{"formula": "La2SiO4Se", "sg": "Pbcm", "case": "evaluated at temperature T = 300 K", "xc": "r²SCAN", "lattice thermal conductivity (a) [W/(m K)]": 1.9, "lattice thermal conductivity (b) [W/(m K)]": 2.5, "lattice thermal conductivity (c) [W/(m K)]": 2.1}